Simulation summary

Formula & Symmetry & System & Method & Ionisation energy [eV] & lab value \\
\hline
Cs2WS4 & Pnma & (001) surface & r2SCAN+rVV10 & 5.16 & - \\
AuCl(001) & I4_1/amd, tetragonal & - & r2SCAN+rVV10 & 6.07 & - \\
Y3ScO6(111) & Ia-3, cubic & - & DFT-r2SCAN & 5.73 & - \\
α-quartz SiO2(01-11) & - & - & DFT-r2SCAN & 8.31 & SiO2 (amorphous): ionisation energy 9.4 eV \\
chalcopyrite BeSiAs2 & I-42d & (110) surface & DFT-r2SCAN & 5.45 & - \\
AgZn2GaS4(102) & I-42m, tetragonal & - & DFT-r2SCAN & 6.05 & - \\
olivine-type Cd2GeO4(100) & Pnma, orthorhombic & - & r2SCAN+rVV10 & 6.16 & - \\
anti-bixbyite Mg3P2(111) & - & - & DFT-r2SCAN & 4.45 & - \\
Li2SrSnTe4(100) & I-42m, tetragonal & - & r2SCAN+rVV10 & 6.03 & - \\
C6O3N6 & P63/m & (10-11) surface & r2SCAN+D4 & 7.59 & - \\
Li2Te & P63/mmc & (10-11) surface & DFT-r2SCAN & 4.16 & - \\
Li2BiS3 & P-1 & (01-1) surface & DFT-r2SCAN & 5.38 & - \\